DFT results

compound & case & method & remark & result \\
\hline
gas-phase dissociation AsCl2(NEtMe)⁻ → AsCl2⁻ + NEtMe & - & ωB97M-V//ωB97X-D3(BJ) & not checked against measurements; a ground state's spin is unsure & dissociation energy at 0 K 2.08 eV \\
SiMe3(OEt) adsorbed on bare θ-TaN(0001), ending in Ta & coverage 1.12 per nm², reacted: split into SiC4H11O (on Ta), CH2 (on Ta) and H (on Ta), 1 Si-C and 1 C-H bonds opened & vdW-DF2 & the same calculation in r2SCAN+rVV10 missed its lab check; the surface is metastable, as it has a lower form; other products may be lower & reactive adsorption energy from the gas (negative if exothermic) -2.91 eV \\
low-density amorphous InGaZnO4 (4.75 g/cm³) & O atom (bonded to 3 In and 1 Ga; 3.97 Å from the defect) at an O vacancy (charge 0; the missing O was bonded to 3 In and 1 Ga; nearest metals In at 2.0 Å, Ga at 2.0 Å, In at 2.2 Å, In at 2.5 Å and Zn at 3.5 Å) & DFT (r2SCAN) & such values missed their lab check; a learned potential made the glass & quadrupole coupling C_Q of ¹⁷O 1.88 MHz; field-gradient asymmetry η 0.22 \\
Si(OEt)4 adsorbed on Si(100)-(2×1), with one F on each dimer atom & coverage 0.85 per nm², reacted: split into SiC6H15O3F (with F from the surface, unbound) and C2H5O (on Si), 1 Si-O bond opened & ωB97M-V//r²SCAN+rVV10 & not checked against measurements; other products may be lower & reactive adsorption energy from the gas (negative if exothermic) -1.16 eV \\